DFT results

We ran PBEsol+U+V (U and V by linear response) on CuMn₂(PO₄)₃ (P1̄) (element: Mn) and found that its DFT+U+V bandgap E_g (PBEsol functional) is 1.33 eV.

When Ba₂CuIrO₆ (I4/m) (element: Ir) is calculated with PBEsol+U+V (U and V by linear response), the DFT+U+V bandgap E_g (PBEsol functional) is 1.29 eV.